Simulation summary

1. Pt2Ag3, (110) film, about 9 Å thick ({210} on the underlying cubic axes), with Au for the outermost Ag: HSE06 hybrid DFT calculated band gap 0.00 eV